DFT (r2SCAN) run on tetragonal V4RuGa in P4/mmm finished: elastic constant (C11) = 353 GPa, elastic constant (C12) = 110 GPa, elastic constant (C13) = 126 GPa, elastic constant (C33) = 257 GPa, elastic constant (C44) = 127 GPa, elastic constant (C66) = 112 GPa